Task: estimate the HSE06 result for SrCaF5 (space group P4/mmm).
Answer: calculated minimum direct energy gap 1.02 eV